First-principles data

GeI3 in R-3; evGW0@r²SCAN; theoretical min. direct gap: 4.340 eV
CaPdAl2Ge in I4mm; r²SCAN+rVV10+SOC; E_form: -0.7 eV per atom